NbSnPb2O6 (P4/mmm) | DFT-PBEsol | ρ: 8.857 g/cm³ | average nearest-neighbor distance ⟨dNN⟩: 2.182 angstrom | unit cell dimension a: 4.077 angstrom | lattice parameter c: 8.144 angstrom | average distance from the Nb site to its 6 nearest neighbors: 2.016 angstrom